First-principles data

Na3ZnF6 (space group R3) | r²SCAN+SOC | formation energy -2.5 eV/atom
Ti3Mn2Fe (space group P4/mmm) | GAM (remark: doubtful; without LO-TO splitting) | highest optical phonon frequency at Γ 250 cm-1
W3Mo (space group Fm-3m) | PBEsol (remark: doubtful) | near-Fermi-level density of states (DOS, window half-width ≈ 0.2 eV) 0.492 states/eV per atom
Ga2Al3Sb5 (space group R3m), at a pressure of 4 GPa | HSE06 | theoretical minimum direct band gap 1.497 eV
K2LiIrBr6 (space group P-3m1) | PBEsol (remark: without LO-TO splitting) | highest optical phonon frequency at Γ 274 cm-1
YRuIr (space group Imma), +3% equibiaxial strain in (001) | HSE06 | V/N 18 Å³ per atom
Ba2Ga4Te3Se5 (space group Pm) | r²SCAN+D4 | V/N 31 Å³ per atom
MgCdSTe (space group R3m) | LDA+SOC | theoretical band gap E_g 0.4 eV
PtN2O2 (space group R-3m), at a pressure of 3 GPa | rVV10 | lowest q = 0 optical phonon frequency ν_opt (minus sign if imaginary) 89.03 cm-1
Cs2NaP (space group P63/mmc) | SevenNet-l3i5 (machine-learned potential) | formation energy -0.2 eV/atom
Fr2MoOI5 (space group I4mm) | PBEsol+U+SOC (remark: not the ground state) | maximum site-projected spin moment 1.049 Bohr magnetons | magnitude of the largest atomic orbital magnetic moment 0.119 Bohr magnetons
Ni2TaAl3 (space group Cmmm) | PBEsol+DMFT | largest lasting magnetic moment of any d shell in the paramagnetic regime 0.059 Bohr magnetons | largest instantaneous d-shell magnetic moment 1.005 Bohr magnetons | mass enhancement factor 1.164
Ti6WO12 (space group R-3) | PBEsol | formation energy -2.8 eV/atom
PtAu2 (space group I4/mmm) | rMS-RPBEl | near-Fermi-level density of states (DOS, window half-width ≈ 0.2 eV) 0.420 states/eV per atom | ⟨v_F⟩ 8.225 10⁵ m/s
Ta3Au (space group P4/mmm) | HSE06 | near-Fermi-level density of states (DOS, window half-width ≈ 0.2 eV) 0.641 states/eV per atom | ⟨v_F⟩ 4.791 10⁵ m/s
Sr2CdAsSb (space group Cmc21), +1.5% equibiaxial strain in (010) | HSE06 | lowest q = 0 optical phonon frequency ν_opt (minus sign if imaginary) 50.89 cm-1
HfNi2P2 (space group P-3m1) | r2SCAN | phonon contribution to the basal-plane electrical resistivity at room temperature 22.51 micro-ohm cm | phonon-induced electrical resistivity in the c direction at room temperature 20.85 micro-ohm cm | λ 0.559 | electron mean free path λ (300 K) 4.318 nm
full-Heusler Sr2AuBi | LDA | theoretical minimum direct band gap 0.322 eV
B2Al3P2As3 (space group R3m) | PBEsol | transverse wave speed c_T in a polycrystalline solid 3.852 km/s | θ_D^el 485.1 K
Sc4TiVPd6 (space group C2/m) | PBEsol | lowest q = 0 optical phonon frequency ν_opt (minus sign if imaginary) -52.16 cm-1
Ba2LaFeO6 (space group Fm-3m), on the lattice of Ba2ScFeO6 | LC-ωPBE (remark: without LO-TO splitting) | highest optical phonon frequency at Γ 941 cm-1
Sr3Cu2O5 (space group Immm) | HSE06 | near-Fermi-level density of states (DOS, window half-width ≈ 0.4 eV) 0.154 states/eV per atom
ZnIn2S2Se2 (space group P1), at 8 GPa | HSE06 | theoretical minimum direct band gap 2.263 eV
Mg3ZnO4 (space group Pm-3m) | HSE06+BSE | RI at 589 nm (incl. excitons) 1.903
ZrWSn2S8 (space group C2/m) | r2SCAN | V/N 24 Å³ per atom
TiCrC (space group P4/nmm) | MACE-MPA-0 (machine-learned potential) | largest normal-mode wavenumber at the simulation cell's Brillouin-zone center 619.3 cm-1
CaAuLi (space group Imm2), at a pressure of 1.5 GPa | PET-OMat-S (machine-learned potential) | lowest q = 0 optical phonon frequency ν_opt (minus sign if imaginary) 54.96 cm-1
tetragonal YOF (space group P4/nmm), +1.5% shear strain between [110] and [001] | r2SCAN | average nearest-neighbor distance 2.310 Å | shortest bond length from O to its first coordination sphere 2.234 Å | maximum first-shell bond length around oxygen 2.238 Å
HfZrSi4C6 (space group Cm) | r2SCAN | V/N 12 Å³ per atom
W8NbMo (space group P-1), -3% equibiaxial strain in (001) | PET-OMAD-S (machine-learned potential) | lowest q = 0 optical phonon frequency ν_opt (minus sign if imaginary) 135.3 cm-1
Ag2HgSe4 (space group I41/a) | PBEsol | bulk modulus B 45 GPa
WPt5 (space group P-62m), at a pressure of 4.5 GPa | PBEsol | near-Fermi-level density of states (DOS, window half-width ≈ 0.2 eV) 1.063 states/eV per atom